{"compound": "nickel silicide (NiSi2)", "system": "densely packed, square-faceted A step on the (111) facet, fluorite-type, stepped (112) surface, no reconstruction, full Si-Ni-Si terrace termination, terrace width = 8.8 Å, step height = 1 layer, minimum-energy edge (PBEsol, mid-range μ), CN_min = 5 (Si), stoichiometric", "method": "PBEsol", "remark": "such dipoles came out smaller than the few measured ones", "step dipole moment per repeat unit (positive when it reduces the work function) [D]": -0.271}
{"compound": "α-quartz SiO2", "space_group": "P3221", "system": "C-on-O substitution complexed with a C-on-O substitution (C_O–C_O), charge 0, atom: C with 1 C at 1.39 Å and 2 Si at 1.86 to 1.89 Å, part of the defect", "method": "HSE06 ΔSCF on r2SCAN geometries", "remark": "such values missed their lab check", "C 1s core-level binding energy shift relative to substitutional C on the Si site in charge state 0 [eV]": -7.99}
{"compound": "dissociative attachment process e + IrHF3 → H⁻ + IrF3 in the gas phase", "method": "ωB97M-V//ωB97X-D3(BJ)", "remark": "not checked against measurements", "minimum energy thermochemically required for the reaction at 0 K [eV]": 1.69}
{"compound": "gas-phase reaction Mo(OiPr)4 → MoH(OiPr)3 + Me2CO", "method": "ωB97M(2)//PBE0-D3(BJ)", "remark": "not checked against measurements; a ground state's spin is unsure", "reaction enthalpy at 298 K [kJ/mol]": 115.0}